Simulation summary

At the LDA level, Al₄GaB₃As₈ in Cm, no. 8 (constrained to the GaAl₄B₃P₈ lattice) shows a calculated VBM–CBM gap of 0.30 eV.
According to PBEsol, PtCoMnHf in Pmmm, no. 47 (+0.5% biaxial strain parallel to (001)) has a longest Mn bond length in the first coordination shell of 2.797 angstrom and an out-of-plane strain normal to (001) of -0.547 %.